Simulation summary

Compound, Space group, System, Theory, Remark, Result
ordered Hf0.5Zr0.5O2, "Pc, monoclinic", "substitutional titanium on the hafnium site (Ti(Hf)), polar orthorhombic phase, Hf and Zr in alternate (001) planes, charge +2, spin 1, about C1 symmetry, nucleus: Zr with 7 O at 2.10 to 2.23 Å, 2.19 Å from the atom with the most spin", r2SCAN on HSE06 geometries, "not checked against measurements; a lower, rearranged state exists; the sign means little, as η is near 1", ⁹¹Zr quadrupole coupling constant C_Q 16.8 MHz
monoclinic Ga2O3, -, "nitrogen at an interstitial site (N(i)), spin-polarized, total moment 1 μB at charge state 0 and 0 μB at charge state -1, not the lowest-energy structure but a metastable one at charge state -1", DFT (r2SCAN), "a lower electronic state was found; such barriers missed their lab check, and real ones can be far lower", "classical electron trapping barrier from configuration-coordinate potential energy curves, defect charge 0 before capture 0.28 eV; activation barrier for capture of an electron at charge 0, Marcus model 0.25 eV"
"HfF4 adsorbed on diamond(100)-(2×1), with one H on each dimer atom", -, "coverage 0.99 per nm², intact", r2SCAN+rVV10, -, "deformation energy of the surface 0.01 eV; adsorbate deformation energy 0.04 eV; adsorbate-slab interaction energy, excluding deformation energies -0.41 eV; non-local dispersion part of the adsorption energy -0.24 eV; change in zero-point energy upon adsorption 0.01 eV; largest harmonic wavenumber of the adsorbed species 678 cm^-1"
"bare CoSi2(111), ending in a Si-Co-Si trilayer", -, "C atom (bonded to 2 H, C and S) of intact adsorbed BuSH, coverage 0.91 per nm²", PBEsol ΔSCF on r2SCAN+rVV10 geometries, not checked against measurements, "core-level C 1s binding-energy shift (relative to C bonded to 2 H, C and S in gaseous BuSH, after adding the adsorbate-free surface's work function) -1.36 eV"
B-Nb2O5, C2/c, "interstitial As, in the growth that favours it most, with chemical potentials relative to the elements of 0 eV for As", r2SCAN with HSE06 band edges, a lower state may be missing; not checked against measurements, formation energy at the VBM for charge state +3 -6.01 eV; formation energy at the VBM for charge state +1 1.21 eV; formation energy at the VBM for charge state 0 4.86 eV; formation energy at the VBM for charge state -1 8.05 eV
(101) surface of α-cristobalite SiO2 with a single-silanol density of 4.9 nm⁻², -, "Cl atom (in Cl3H2Hf2O3; bonded to Hf; accepting an H bond from O; one of 3 alike) of the adsorbed product of the step Hf-O-H* + HfCl4 → Hf-O-HfCl3* + HCl (earlier: HfCl4 binds at O-H and loses Cl as HCl, then H2O replaces the grafted group's Cl with OH, releasing HCl (three times)), areal coverage of 0.61 per square nanometer", HSE06 ΔSCF on r2SCAN+rVV10 geometries, "its lab check passed, but had no case like this; the product may have lower forms", BE(Cl 2p3/2) relative to E_vac of the surface prior to adsorption (single-line experimental calibration) 204.72 eV
MoF6 adsorbed on Si-terminated tetragonal MoSi2(112) precovered with 16.9 Si per nm², -, 1.24 nm² cell, optB88-vdW//rev-vdW-DF2, the same calculation in rev-vdW-DF2 missed its lab check on clean surfaces; the layer rearranges into a lower form than its reference; the layer has a lower arrangement that the search missed, binding energy to the surface (negative if bound) -2.51 eV
rutile-type TiO2 with 1 substitutional Be on the Ti sublattice and 2 interstitial H per 16-formula-unit cell, -, "stress-free P1 cell, most stable atomic arrangement found, axes from the ideal rutile unit cell (a ≤ b)", DFT-PBEsol, not checked against measurements; the rutile cell is partly reconstructed; the rutile cell can't hold a distortion that may lower it; undoped rutile TiO2 comes out much too soft; includes local shifts around the defects, site-averaged Ti polar displacement δ_a 0.000 Å; avg. Ti polar shift ∥ b 0.020 Å; average polar shift of Ti in the c direction 0.041 Å
one In atom on free-standing graphene with a divacancy, -, -, r2SCAN+rVV10, not checked against measurements; a trap on the path costs more to leave; leaving the opening costs more, through-plane migration barrier across the sheet from the landing site 0.50 eV
a free-standing (100) film of 4 cation layers cut from non-polar orthorhombic (Pbcn) HfO2, -, "indexed on a 4.9 × 5.7 × 5.2 Å cell, bare", r2SCAN+rVV10, not checked against measurements; the k-mesh can miss a band edge, E_ea relative to the bulk conduction-band edge (mean of both sides) 2.77 eV
"one Cd atom on free-standing monolayer h-BN with a 21.8° tilt boundary of pentagons and heptagons, with B-B bonds", -, where it lands from below, r2SCAN+rVV10, -, "Bader charge on the Cd atom 0.04 e; Hirshfeld atomic spin moment, Cd 0.00 μB; net spin moment 0 μB; d_min(Cd–B) 3.46 Å"
β-Si3N4(0001) with 6.0 NH2 and 6.0 NH per nm², -, "band of the Si-N stretch of NH2 bonded to Si (mixed with the motion of the slab's own bonds; one mode per cell) at the reacting site after the step N-H* + Hf(NEtMe)4 → N-Hf(NEtMe)3* + HNEtMe, 1.5 nm² cell", r2SCAN+rVV10, such values missed their lab check in r2SCAN+rVV10; the product may have lower forms, wave number (harmonic) 859 cm^-1; harmonic frequency with H replaced by D 824 cm^-1
gaseous SnClI, -, name: chloroiodotin, binary-encounter-Bethe (BEB) theory on Hartree-Fock orbitals with an ωB97M-V threshold, not checked against measurements, maximum total electron ionization cross section σ_max 12.6 Å²; energy of the electron-impact ionisation cross-section maximum 56 eV
clean Mo(110), -, "C atom (bonded to H and 2 C, and to Mo of the surface; one of 4 alike) of intact adsorbed MgCp2, areal coverage of 0.89 per square nanometer", r2SCAN on r2SCAN+rVV10 geometries, "partly dissociated, with a bond stretched by over 18%", ground-state Bader charge of C -0.28 e; Bader charge of C with the core hole (hole charge included) -1.24 e; adsorbate Bader electron gain in the core-hole state (overstates charge transfer) 0.80; difference between the highest and lowest initial-state C 1s shifts of like atoms 0.33 eV
anatase (TiO2), -, substitutional niobium on the titanium site (Nb(Ti)), DFT (r2SCAN), -, Bader charge on Nb for defect charge state q = +1 2.92 e
GaAs, -, "substitutional carbon on the gallium site (C(Ga)), neutral charge state with 1 unpaired electron", HSE06 (partly with r2SCAN force constants) + T-matrix, "not checked against measurements; leaves out scattering by the defect's spin or reorientation; the change in the bonds probably reaches beyond the atoms calculated; from a small supercell, whose images affect the defect strongly", resonant frequency of phonon–defect scattering 3.6 THz